When Co2 I1 P1 (P-6m2, hexagonal) is calculated with GGA-PBE, the density of states within about 0.2 eV of the Fermi level is 0.808 states/eV per atom and the mean Fermi velocity is 2.928 10⁵ m/s.